hybrid DFT (HSE06) predicts that the (010) surface of Cd4OS3 (space group Pmn21) (ending in Cd over S, from the bulk band edges) has an ionization energy of 6.5 eV.
hybrid DFT (HSE06) gives Ga-site Cr (Cr_Ga) in monoclinic GaAlO3 (space group C2/m, monoclinic) an emission width at 300 K (electron capture at charge +1) of 0.92 eV.
r²SCAN with HSE06 band edges predicts that Cl on O's site in MgSn2O3 (space group Pnma) (site 4c at 0.04 0.25 0.27, in the growth that favours it most) (remark: further charges may be stable) has a formation energy with Fermi level at valence band top (charge +1) of 0.47 eV.
DFT (r2SCAN) gives the (013) surface of Mg6Sn2Ge (space group Immm) (ending in Mg over 2 Mg) an outer atoms move out from slab middle (Mg) of -0.26 Å.
DFT (r2SCAN) predicts that a (021) slab of NpSi (space group Cmcm, orthorhombic) (terminated by Np over Si) has a tensile surface stress averaged over directions of 1.3 N/m.
DFT (r2SCAN) predicts that the (103) surface of Sr3TiRuO7 (space group I4mm) (ending in O over Sr and RuO) has a work function of 2.7 eV.
r²SCAN+rVV10 predicts that a (100) slab of Ca4P2Te (space group I-42d, tetragonal) (terminated by half a plane of Te over 2 Ca) has a surface energy of 0.8 J/m2.
r²SCAN with HSE06 band edges gives antisite Zn on the S sublattice (Zn_S) in Zn3P2S8 (space group P-4n2, tetragonal) (lattice site 8i, frac. coords [0.02, 0.75, 0.86]) a transition level above valence band (+2/0) of 2.20 eV, a transition level below conduction band (+2/0) of 1.25 eV, a transition level above valence band (0/-1) of 2.63 eV and a transition level below conduction band (0/-1) of 0.83 eV.